Computed values

When a (11-20) slab of VS (vanadium monosulfide) (space group #187) (slab thickness = 9.3 Å) is calculated with MACE-MPA-0 (machine-learned potential), the surface energy is 0.92 J/m2.
We ran MACE-MPA-0 (machine-learned potential) on a (010) slab of La4RuIr (space group #65) (slab thickness = 14.2 Å) and found that its surface energy is 0.56 J/m2.
We ran r2SCAN+rVV10 on a (110) slab of MgIr4 (space group #87) (slab thickness = 17.2 Å) and found that its surface energy is 3.60 J/m2.
When a (10-10) slab of BaRh2In (space group #194) (slab thickness = 4.0 Å) is calculated with HSE06 (remark: doubtful: it includes the strain energy of another functional's geometry), the surface energy is 1.13 J/m2.
We ran r2SCAN+SOC on the (101) surface of MgZrAg (space group P4/nmm) (12.6 Å film) (remark: doubtful: it includes the strain energy of another functional's geometry) and found that its surface energy is 1.46 J/m2.
We ran r2SCAN+SOC on a (100) slab of YAu4 (space group #12) (slab thickness = 10.0 Å) (remark: doubtful: it includes the strain energy of another functional's geometry) and found that its surface energy is 1.32 J/m2.
When a (110) slab of Mg5Zn (space group #123) (slab thickness = 11.2 Å) is calculated with rev-vdW-DF2 (remark: doubtful: it includes the strain energy of another functional's geometry), the surface energy is 0.79 J/m2.
We ran PBEsol on the (100) surface of SrMoO4 (space group Cmcm) (11.4 Å film) and found that its surface energy is 0.24 J/m2.
We ran PBEsol on a (001) slab of Cu2InSi (space group #11) (slab thickness = 12.5 Å) and found that its surface energy is 0.84 J/m2.
We ran r2SCAN on a (110) slab of ScZrRuIr (space group #216) (slab thickness = 6.8 Å) and found that its surface energy is 2.23 J/m2.
We ran r2SCAN+SOC on a (11-20) slab of La3Bi2S (space group #164) (slab thickness = 8.9 Å) (remark: doubtful: it includes the strain energy of another functional's geometry) and found that its surface energy is 0.87 J/m2.
We ran MS-B86bl on a (010) slab of Cu2SnTe3 (space group #44) (slab thickness = 12.9 Å) (remark: doubtful: it includes the strain energy of another functional's geometry) and found that its surface energy is 0.20 J/m2.
We ran SevenNet-l3i5 (machine-learned potential) on a (100) slab of Ag2SbF8 (space group #12) (slab thickness = 10.0 Å) and found that its surface energy is 0.14 J/m2.
When a (11-20) slab of Ru3Ir3Co (space group #160) (slab thickness = 6.7 Å) is calculated with PBEsol, the surface energy is 3.28 J/m2.
When a (110) slab of Ba2Au (space group #227) (slab thickness = 11.6 Å) is calculated with HSE06 (remark: doubtful: it includes the strain energy of another functional's geometry), the surface energy is 0.40 J/m2.
We ran HSE06 on a (010) slab of VMoO5 (vanadyl molybdate) (space group #8) (slab thickness = 9.3 Å) (remark: doubtful: it includes the strain energy of another functional's geometry) and found that its surface energy is 0.75 J/m2.
We ran r2SCAN on a (110) slab of NbFeIrAl (space group #216) (slab thickness = 6.4 Å) and found that its surface energy is 2.14 J/m2.
When the (101) surface of MgLa2Cu2 (space group P4/mbm) (5.2 Å film) is calculated with SevenNet-0 (machine-learned potential), the surface energy is 0.77 J/m2.
When a (100) slab of HgZn4Te5 (space group #119) (slab thickness = 6.5 Å) is calculated with PBEsol, the surface energy is 0.31 J/m2.
We ran PBEsol+D3(BJ) on a (0001) slab of Ca2Mg4Zn (space group #166) (slab thickness = 14.8 Å) (remark: doubtful: it includes the strain energy of another functional's geometry) and found that its surface energy is 0.91 J/m2.
When a (100) slab of Mg4RhCu (space group #97) (slab thickness = 12.6 Å) is calculated with rMS-RPBEl (remark: doubtful: it includes the strain energy of another functional's geometry), the surface energy is 1.33 J/m2.
We ran MS1 on a (010) slab of Sc2ZrNiAu2Al3 (space group #38) (slab thickness = 18.7 Å) (remark: doubtful: it includes the strain energy of another functional's geometry) and found that its surface energy is 1.73 J/m2.
When a (110) slab of Pd5Sn (space group #67) (slab thickness = 4.5 Å) is calculated with WC (remark: doubtful: it includes the strain energy of another functional's geometry), the surface energy is 1.55 J/m2.
We ran r2SCAN on a (001) slab of Nb4Pt (space group #12) (slab thickness = 8.2 Å) and found that its surface energy is 2.37 J/m2.